Calculated properties

| crystal | symmetry | theory | result |
|---|---|---|---|
| Cs3GeSe3 | C2/m, no. 12 | r2SCAN+rVV10 | average Bader volume of Cs 39.7 Å³; average Bader volume of Ge 17.5 Å³; average Bader volume of Se 42.3 Å³ |
| ordered W0.75Mo0.25Te2 | P-6m2, no. 187 | r2SCAN shifted to the HSE06 gap + spin-orbit coupling | computed absorption edge offset above E_g 0.19 eV; threshold energy for direct absorption of 10 per micrometer 1.68 eV; α_direct at λ = 589 nm 26 per μm; limiting efficiency of a 0.5-micrometre-thick solar cell based on the direct absorption spectrum 26.5 % |
| NaCrSe2 | R-3m | r2SCAN | hole eff. mass (ab plane) 1.6 m_0; hole eff. mass (c direction) 7.1 m_0 |
| Rb2NaAgSe2 | Ibam, no. 72 | HSE06 | computed E_g^dir 2.18 eV; computed E_g (with SOC) 2.08 eV |